Calculated properties

| Crystal | Space group | System | Theory | Mean Cu 2p3/2 BE (with core hole) [eV] | Site-to-site spread in Cu 2p3/2 binding energy (max − min) [eV] |
|---|---|---|---|---|---|
| Cu₄MgY | F4̄3m, #216 | element: Cu | r²SCAN, with a core hole | 932.98 | 0.00 |